Calculated properties

HSE06 hybrid DFT gives GaAlSTeSe (P1) (P1 order with 36% unlike pairs) a density ρ of 4.150 g cm⁻³, a mean distance to the closest neighbouring atom of 2.336 angstrom, a cell length a of 6.912 angstrom, a b-axis length of 8.025 angstrom and a lattice constant c of 10.52 angstrom. optPBE-vdW gives PbCd2SnS4 (Pmmm) a formation enthalpy of -0.6 eV per atom.